Simulation summary

| compound | symmetry | theory | remark | formation enthalpy [eV atom⁻¹] |
|---|---|---|---|---|
| LaYAgCu | F-43m | MS-PBEl | doubtful: it includes the strain energy of another functional's geometry | -0.2 |
| Ba2Sr7 | P-3m1 | MACE-MPA-0 (machine-learned potential) | - | 0.0 |
| CaRh2GaSi | P4/nmm | GGA-PBEsol | - | -0.9 |
| Ga6AlBN4As4 | P1 | PET-OMat-S (machine-learned potential) | - | -0.2 |
| Ru6CoRhAl8 | Cmmm | r²SCAN | - | -0.8 |
| Pt2NiAl3 | R3m | r²SCAN | - | -0.7 |
| VSnPtSe6 | Cm | r²SCAN | doubtful: it includes the strain energy of another functional's geometry | -0.5 |
| Pd2AgSn8 | C2/m | TM | doubtful: it includes the strain energy of another functional's geometry | -0.2 |